With GGA-PBEsol, we obtain for NiAl intermetallic (space group P6_3/mmc, #194) a mean density of states in a window of roughly ±0.2 eV centred on E_F of 0.361 states/eV per atom and a ⟨v_F⟩ of 7.221 10⁵ m/s. With LDA (VWN), we obtain for titanium vanadium carbide (TiV2C2) (space group R-3m, #166) a mean density of states in a window of roughly ±0.2 eV centred on E_F of 0.378 states/eV per atom.